When a surface O atom (bonded to 3 Ir; 2.4 Å below the surface's top heavy atom; one of 6 alike) of bare IrO2 (110) substrate is calculated with r2SCAN ΔSCF on r2SCAN+rVV10 geometries (remark: its lab check passed, but had no case like this; the thin slab distorts), the O 1s core-level binding energy (CLBE, Fermi-level reference, aligned to one measured peak) is 529.68 eV, the XPS chemical shift of O 1s from the substrate component is -0.40 eV, the initial-state O 1s chemical shift referenced to the substrate signal is -0.31 eV and the final-state component of the O 1s CLS (referenced to the substrate line) is -0.09 eV.
We ran PBEsol ΔSCF on r2SCAN+rVV10 geometries on an O atom (bonded to O, and to Ru of the surface; one of 2 alike) of intact adsorbed O2 on bare RuAl (110) substrate (coverage 1.00 per nm²) (remark: its lab check passed, but had no case like this; at best metastable, as a reacted form is lower) and found that its O 1s core-level binding energy (CLBE, Fermi-level reference, aligned to one measured peak) is 531.15 eV.
When a surface O atom (bonded to H and 2 Al, and to Hf of the adsorbate; donating 2 H bonds to O; 0.1 Å above the adsorbate-free surface's top heavy atom; one of 2 alike) beside the adsorbed product of the step O-H* + Hf(NEtMe)4 → O-Hf(NEtMe)3* + HNEtMe on hydroxyl-covered (0001) face of alpha-Al2O3 bearing 15.3 bridged OH groups per square nanometre (coverage 0.73 per nm²) is calculated with HSE06 ΔSCF on r2SCAN+rVV10 geometries (remark: its lab check passed, but had no case like this; the product may have lower forms), the O 1s core-electron binding energy (CEBE) from the adsorbate-free substrate's vacuum level on a scale anchored to one measured line is 535.59 eV and the XPS chemical shift of O 1s from the substrate component is 1.43 eV.
When a surface O atom (bonded to H and Si, and to Al of the adsorbate; 3.4 Å below the adsorbate-free surface's top heavy atom) beside intact adsorbed AlMe3 on TMS-functionalized α-cristobalite SiO2(101) with 2.4 O-TMS and 2.4 OH per nm² (coverage 0.61 per nm²) is calculated with HSE06 ΔSCF on r2SCAN+rVV10 geometries (remark: its lab check passed, but had no case like this; one of several forms of this termination), the O 1s core-electron binding energy (CEBE) from the adsorbate-free substrate's vacuum level on a scale anchored to one measured line is 538.84 eV and the XPS chemical shift of O 1s from the substrate component is 1.61 eV.
When a surface O atom (bonded to H and Zr; accepting an H bond from O; 0.8 Å above the adsorbate-free surface's top heavy atom) beside intact adsorbed MeOH on hydroxylated monoclinic ZrO2(-111), with 4.5 bridging OH per nm² (coverage 0.75 per nm²) is calculated with PBEsol ΔSCF on r2SCAN+rVV10 geometries (remark: its lab check passed, but had no case like this; a bond of the surface opens), the O 1s core-electron binding energy (CEBE) from the adsorbate-free substrate's vacuum level on a scale anchored to one measured line is 535.96 eV and the XPS chemical shift of O 1s from the substrate component is 1.13 eV.
When a surface O atom (bonded to 3 Ti; 1.9 Å below the surface's top heavy atom; one of 12 alike) of fluorinated rutile TiO2(110) with terminal and bridging F coverages of 5.2 and 5.2 nm⁻² is calculated with HSE06 ΔSCF on r2SCAN+rVV10 geometries (remark: its lab check passed, but had no case like this; one of several forms of this termination; the surface is metastable, as it has a lower form), the O 1s photoelectron peak position on a vacuum-referenced binding-energy scale calibrated with one experimental line is 537.63 eV and the XPS chemical shift of O 1s from the substrate component is 0.40 eV.
When an O atom (bonded to H and C, and to Al of the surface) of intact adsorbed acetic acid on clean Al(111) (coverage 0.91 per nm²) is calculated with RPBE ΔSCF on r2SCAN+rVV10 geometries (remark: its lab check passed, but had no case like this), the O 1s core-level binding energy (CLBE, Fermi-level reference, aligned to one measured peak) is 533.04 eV.
We ran HSE06 ΔSCF on r2SCAN+rVV10 geometries on an O atom (in C8H10O2Ru; bonded to C; one of 2 alike) of the adsorbed product of the step Ru(dmbd)(CO)3 → Ru(dmbd)(CO)2* + CO (dmbd = 2,3-dimethylbutadiene) on β-Si3N4(0001) with 6.0 NH2 and 6.0 NH per nm² (coverage 0.67 per nm²) (remark: its lab check passed, but had no case like this; the product may have lower forms) and found that its O 1s core-electron binding energy (CEBE) from the adsorbate-free substrate's vacuum level on a scale anchored to one measured line is 536.62 eV.
When an O atom (bonded to 2 Si at 1.59 to 1.61 Å with an angle of 144°; 4.7 Å into the amorphous SiO2 from the electrode's outer plane) in a stack of amorphous SiO2 sandwiched between TaN(001) electrodes with 4.0 additional O atoms/nm² is calculated with r2SCAN ΔSCF (remark: atoms' shifts narrowly missed their lab check; one small model of the interface; the oxide's binding energies are probably too high), the O 1s core-electron binding energy (CEBE) from the Fermi level, with one-line calibration to experiment is 532.38 eV.
When a surface O atom (bonded to 3 Hf, and to Hf of the adsorbate; 1.3 Å below the adsorbate-free surface's top heavy atom) beside the adsorbed product of the step O-H* + Hf(OiPr)4 → O-Hf(OiPr)3* + iPrOH on hydroxylated (-111) surface of monoclinic HfO2 with 2.3 terminal and 2.3 bridging OH groups per nm² (coverage 0.76 per nm²) is calculated with PBEsol ΔSCF on r2SCAN+rVV10 geometries (remark: its lab check passed, but had no case like this; the product may have lower forms), the O 1s core-electron binding energy (CEBE) from the adsorbate-free substrate's vacuum level on a scale anchored to one measured line is 535.34 eV and the XPS chemical shift of O 1s from the substrate component is 0.00 eV.
When a surface O atom (bonded to H and 2 Zn; accepting an H bond from O; 0.2 Å above the adsorbate-free surface's top heavy atom) beside the adsorbed product of the step O-H* + GaEt3 → O-GaEt2* + C2H6 on hydroxylated wurtzite ZnO(0001), with 5.6 bridging OH per nm² (coverage 0.92 per nm²) is calculated with r2SCAN ΔSCF on r2SCAN+rVV10 geometries (remark: its lab check passed, but had no case like this; the slab has an unscreened polarization field; the slab's own field lowers the top's lines by roughly 0.2 eV against the substrate's; the product may have lower forms), the O 1s core-electron binding energy (CEBE) from the adsorbate-free substrate's vacuum level on a scale anchored to one measured line is 534.45 eV, the XPS chemical shift of O 1s from the substrate component is 1.17 eV and the initial-state O 1s chemical shift referenced to the substrate signal is 0.16 eV.
We ran PBEsol ΔSCF on r2SCAN+rVV10 geometries on an O atom (bonded to 3 Si of the surface) of reacted O3 (split into 2 × O (on Si) and O (on Co and Si)) on clean CoSi2(111) surface with Si–Co–Si trilayer termination (coverage 0.91 per nm²) (remark: its lab check passed, but had no case like this; other products may be lower) and found that its O 1s core-level binding energy (CLBE, Fermi-level reference, aligned to one measured peak) is 531.46 eV.
We ran r2SCAN ΔSCF on r2SCAN+rVV10 geometries on an O atom (bonded to C; one of 3 alike) of gaseous tricarbonyl(methylcyclopentadienyl)manganese (Mn(MeCp)(CO)3) (isolated molecule) (remark: its lab check passed, but lacked some of these elements) and found that its O 1s photoelectron peak position on a vacuum-referenced binding-energy scale calibrated with one experimental line is 538.77 eV, its shift in O 1s core ionisation energy relative to oxygen attached to 2 H in H2O gas is -1.13 eV, its O 1s initial-state shift vs. O bound to 2 H in H2O(g) is 1.41 eV and its final-state component ΔE_final of the O 1s shift from O bonded to 2 H in H2O gas is -2.54 eV.
When an O atom (bonded to 3 Hf at 2.02 to 2.17 Å; 4.4 Å into the monoclinic HfO2(010) from the electrode's outer plane) in a stack of monoclinic HfO2(010) between Mo(110) electrodes is calculated with r2SCAN ΔSCF (remark: atoms' shifts narrowly missed their lab check; one small model of the interface; the oxide's binding energies are probably too high), the O 1s core-electron binding energy (CEBE) from the Fermi level, with one-line calibration to experiment is 530.75 eV.
We ran PBEsol ΔSCF on r2SCAN+rVV10 geometries on an O atom (in OS; bonded to S, and to Si of the surface) of reacted SOCl2 (split into OS (on Si) and 2 × Cl (on Si)) on bare Si(100), with buckled dimers (p(2×2)) (coverage 0.85 per nm²) (remark: its lab check passed, but had no case like this; other products may be lower) and found that its O 1s core-electron binding energy (CEBE) from the adsorbate-free substrate's vacuum level on a scale anchored to one measured line is 536.33 eV.
We ran r2SCAN ΔSCF on r2SCAN+rVV10 geometries on a surface O atom (bonded to H and In, and to Hf of the adsorbate; 0.8 Å above the adsorbate-free surface's top heavy atom) beside the adsorbed product of the step O-H* + HfCl4 → O-HfCl3* + HCl on hydroxylated bixbyite In2O3(111), with 3.4 bridging OH per nm² (coverage 0.56 per nm²) (remark: its lab check passed, but had no case like this; the product may have lower forms) and found that its O 1s core-electron binding energy (CEBE) from the adsorbate-free substrate's vacuum level on a scale anchored to one measured line is 536.04 eV, its XPS chemical shift of O 1s from the substrate component is 2.17 eV, its initial-state O 1s chemical shift referenced to the substrate signal is 0.83 eV and its final-state component of the O 1s CLS (referenced to the substrate line) is 1.34 eV.
We ran r2SCAN ΔSCF on r2SCAN+rVV10 geometries on a surface O atom (bonded to 3 Ru, and to Pt of the adsorbate; 0.1 Å above the adsorbate-free surface's top heavy atom) beside intact adsorbed Pt(MeCp)Me3 on Ru(0001) with one hcp-bound O atom per four top-layer Ru atoms (2×2 periodicity) (coverage 0.99 per nm²) (remark: its lab check passed, but had no case like this; partly dissociated, with a bond stretched by over 18%) and found that its O 1s core-level binding energy (CLBE, Fermi-level reference, aligned to one measured peak) is 530.36 eV.
We ran r2SCAN ΔSCF on r2SCAN+rVV10 geometries on an O atom (bonded to S, and to Si of the surface) of intact adsorbed SOCl2 on bare NiSi(010), in the setting Pnma, whose b is the shortest axis (coverage 0.89 per nm²) (remark: its lab check passed, but had no case like this; the thin slab distorts; the surface is metastable, as it has a lower form; at best metastable, as a reacted form is lower) and found that its O 1s core-level binding energy (CLBE, Fermi-level reference, aligned to one measured peak) is 532.21 eV.
We ran r2SCAN ΔSCF on r2SCAN+rVV10 geometries on an O atom (in C2H4O; bonded to C, and to Si of the surface) of reacted MeCHO (turned into C2H6NO (with NH2 from the slab, on Si)) on amorphous Si2N2O with 1.7 NH2, 3.4 OH and 3.4 NH per nm² (coverage 0.85 per nm²) (remark: its lab check passed, but had no case like this; one small patch, and a learned potential made the glass; the surface is metastable, as it has a lower form; other products may be lower) and found that its O 1s core-electron binding energy (CEBE) from the adsorbate-free substrate's vacuum level on a scale anchored to one measured line is 537.21 eV, its XPS chemical shift of O 1s from the substrate component is 0.85 eV, its initial-state O 1s chemical shift referenced to the substrate signal is 0.54 eV and its final-state component of the O 1s CLS (referenced to the substrate line) is 0.31 eV.
We ran HSE06 ΔSCF on r2SCAN+rVV10 geometries on a surface O atom (bonded to H and 2 La, and to Hf of the adsorbate; 0.1 Å above the adsorbate-free surface's top heavy atom) beside the adsorbed product of the step O-H* + Hf(NMe2)4 → O-Hf(NMe2)3* + HNMe2 on hexagonal La2O3(0001) hydroxylated to 10.0 OH groups/nm² (coverage 0.83 per nm²) (remark: its lab check passed, but had no case like this; one of several forms of this termination; the surface is metastable, as it has a lower form; the product may have lower forms; a little less sure, as it converged slowly) and found that its O 1s core-electron binding energy (CEBE) from the adsorbate-free substrate's vacuum level on a scale anchored to one measured line is 534.81 eV.
When an O atom (bonded to C and Hf, and to 2 Mo of the surface) of intact adsorbed Hf(OMe)4 on 0.5 ML O(3-fold hollow)/Mo(110)-(2×1) (coverage 0.89 per nm²) is calculated with r2SCAN ΔSCF on r2SCAN+rVV10 geometries (remark: its lab check passed, but had no case like this), the O 1s core-level binding energy (CLBE, Fermi-level reference, aligned to one measured peak) is 531.47 eV.
We ran RPBE ΔSCF on r2SCAN+rVV10 geometries on an O atom (bonded to H and C; donating an H bond to O) of intact adsorbed acetylacetone (enol) on bare Cu(111) (coverage 1.14 per nm²) (remark: its lab check passed, but had no case like this) and found that its O 1s core-level binding energy (CLBE, Fermi-level reference, aligned to one measured peak) is 532.85 eV.
When an O atom (bonded to H and Si) of gaseous silanol (SiH3(OH)) (isolated molecule) is calculated with PBEsol ΔSCF on r2SCAN+rVV10 geometries, the O 1s photoelectron peak position on a vacuum-referenced binding-energy scale calibrated with one experimental line is 539.03 eV and the shift in O 1s core ionisation energy relative to oxygen attached to 2 H in H2O gas is -0.87 eV.
When an O atom (bonded to W) of gaseous tetrafluorooxotungsten (WOF4) (isolated molecule) is calculated with r2SCAN ΔSCF on r2SCAN+rVV10 geometries (remark: its lab check passed, but lacked some of these elements), the O 1s photoelectron peak position on a vacuum-referenced binding-energy scale calibrated with one experimental line is 539.68 eV, the shift in O 1s core ionisation energy relative to oxygen attached to 2 H in H2O gas is -0.22 eV, the O 1s initial-state shift vs. O bound to 2 H in H2O(g) is 2.25 eV and the final-state component ΔE_final of the O 1s shift from O bonded to 2 H in H2O gas is -2.47 eV.